Computed values

Task: estimate the perturbation theory (r²SCAN) result for TaHS2 (space group P63/mmc) (temperature: 300, bands: hse06, carriers: holes, doping: 19).
Answer: ion-clamped dielectric constant passed to AMSET 8.4

Q: What does r2SCAN meta-GGA give for CaBe2N2 (space group P-3m1) (temperature: 300, carriers: holes, doping: 19)?
A: The ion-clamped dielectric constant passed to AMSET is 5.2, the total (electronic + ionic) dielectric constant passed to AMSET is 13.8, the effective POP energy is 84 meV and the P-wave modulus M as provided to AMSET is 361 GPa.

Q: What does perturbation theory (r²SCAN) give for the lithium magnesium oxide Li₆MgO₄ (space group P4₂/nmc) (temperature: 300, bands: hse06, carriers: holes, doping: 19)?
A: The ion-clamped dielectric constant passed to AMSET is 2.8.

Task: estimate the perturbation theory (r²SCAN) result for the tin selenide SnSe₂ (space group P4₂/nmc) (temperature: 300, bands: hse06, carriers: electrons, doping: 19).
Answer: ion-clamped dielectric constant passed to AMSET 7.7

Task: estimate the perturbation theory (r²SCAN) result for Li2MgH4 (space group Fd-3m) (temperature: 600, bands: hse06, carriers: holes, doping: 21).
Answer: ion-clamped dielectric constant passed to AMSET 3.6

Task: estimate the perturbation theory (PBEsol) result for Dy₂O₂Te (space group I4/mmm).
Answer: ion-clamped dielectric constant passed to AMSET 7.3

Task: estimate the perturbation theory (r²SCAN) result for YHS (space group P-6m2) (temperature: 300, bands: hse06, carriers: holes, doping: 19).
Answer: ion-clamped dielectric constant passed to AMSET 7.0

Q: What does perturbation theory (r²SCAN) give for the palladium chloride PdCl₂ (space group C2/m) (temperature: 300, bands: hse06, carriers: holes, doping: 19)?
A: The ion-clamped dielectric constant passed to AMSET is 4.7.

Task: estimate the perturbation theory (r²SCAN) result for the lithium cobalt rhodium sulfide Li₂CoRhS₄ (space group P3̄m1) (temperature: 300, bands: hse06, carriers: holes, doping: 19).
Answer: ion-clamped dielectric constant passed to AMSET 12.0

Q: What does r2SCAN meta-GGA give for the potassium gold sulfide KAuS (space group Cmcm) (temperature: 300, carriers: holes, doping: 19)?
A: The ion-clamped dielectric constant passed to AMSET is 4.3, the total (electronic + ionic) dielectric constant passed to AMSET is 9.8, the effective POP energy is 16 meV and the P-wave modulus M as provided to AMSET is 30 GPa.

Q: What does r2SCAN meta-GGA give for the barium aluminum telluride BaAl₂Te₄ (space group I422) (temperature: 300, carriers: electrons, doping: 19)?
A: The ion-clamped dielectric constant passed to AMSET is 6.2.

Q: What does perturbation theory (r²SCAN) give for Sc₂GeI₂ (space group R3̄m)?
A: The ion-clamped dielectric constant passed to AMSET is 11.9.

Task: estimate the perturbation theory (r²SCAN) result for the zinc beryllium sulfide ZnBe₄S₅ (space group I4̄) (temperature: 900, bands: hse06, carriers: holes, doping: 19).
Answer: ion-clamped dielectric constant passed to AMSET 5.1

Task: estimate the perturbation theory (r²SCAN) result for the strontium platinum hydride Sr₂PtH₄ (space group I4/mmm) (temperature: 600, bands: hse06, carriers: electrons, doping: 20).
Answer: ion-clamped dielectric constant passed to AMSET 7.8

Q: What does perturbation theory (r²SCAN) give for K2PbO2 (space group P-1)?
A: The ion-clamped dielectric constant passed to AMSET is 3.5.

Task: estimate the perturbation theory (r²SCAN) result for corundum-type Mg₄Ta₂O₉ (temperature: 300, bands: hse06, carriers: holes, doping: 19).
Answer: ion-clamped dielectric constant passed to AMSET 3.6